Simulation summary

r2SCAN with HSE06 band edges run on TaGe2–ZnTe(110) interface (remark: this method failed a lab check: a barrier's change between two contacts on one III–V crystal; this method failed a lab check: a barrier's change between two nitrides or other such compounds on Si or Ge) finished: Schottky barrier Φn = 1.16 eV, Schottky barrier Φp = 0.80 eV
r2SCAN+rVV10 run on HoAuSn(100) deposited on AgCd2GaS4(100) finished: work of separation W_sep = 1.56 J m⁻², shortest interatomic distance across the interface = 2.63 Å, interface dipole potential step ΔV = -0.68 eV
r2SCAN+rVV10 run on Nb(100) deposited on PbS(100) finished: shortest interatomic distance across the interface = 2.43 Å, interface dipole potential step ΔV = -0.45 eV
r2SCAN run on B-for-Ge/Si substitution at the CoSi2(001)/Si0.5Ge0.5(001) heterointerface, 0.81×10¹⁴ atoms/cm² (remark: another sort of site lies lower; the contact is strongly strained; an idealized interface; this method failed its lab check) finished: ΔE_seg (Si0.5Ge0.5 bulk → interface) = -0.75 eV, ΔE_seg (CoSi2 bulk → interface) = -1.95 eV
r2SCAN+rVV10 run on hexagonal CdS(10-10) deposited on Te(10-10) finished: work of separation W_sep = 0.28 J m⁻², shortest interatomic distance across the interface = 2.89 Å, interface dipole potential step ΔV = 0.74 eV
r2SCAN+rVV10 run on Pm-3m LuMg(100) on C2/m Ca3V2O8(201) (remark: this method failed a lab check: work of separation) finished: work of separation W_sep = 0.93 J m⁻²
r2SCAN+rVV10 run on GaO2H(100) deposited on B4C(010) finished: work of separation W_sep = 3.28 J m⁻², shortest interatomic distance across the interface = 1.10 Å, interface dipole potential step ΔV = -0.85 eV
r2SCAN+rVV10 with HSE06 band edges run on film of LaCuO2(01-12) on CoAsS(010) finished: VBO (LaCuO2 − CoAsS) = -0.40 eV, CBO (LaCuO2 − CoAsS) = 1.63 eV